DFT (r2SCAN) predicts that the (001) surface plane of Zr$_{4}$In$_{2}$N (space group I4$_{1}$/amd) (film thickness 13.8 Å) has a mean distance to the nearest neighbour of 2.488 Å, a distance between the film's outermost nuclei of 11.60 Å and a shortest distance between two atoms of 2.204 Å.
DFT (r2SCAN) gives the (100) surface of Rb2PdSSe (space group Imm2) (3.7 Å film) a mean distance to the nearest neighbour of 2.663 Å, a distance between the film's outermost nuclei of 3.094 Å and a shortest distance between two atoms of 2.173 Å.
DFT (r2SCAN) gives the (110) surface plane of Ru$_{4}$Pt$_{3}$ (space group I4/mmm) (film thickness 3.8 Å) a mean distance to the nearest neighbour of 2.519 Å, a distance between the film's outermost nuclei of 1.997 Å and a shortest distance between two atoms of 2.433 Å.
DFT (r2SCAN) predicts that the (110) surface plane of Mg$_{3}$Sc$_{4}$Hf (space group P4/mmm) (film thickness 9.1 Å) has a mean distance to the nearest neighbour of 3.067 Å, a distance between the film's outermost nuclei of 6.849 Å and a shortest distance between two atoms of 2.933 Å.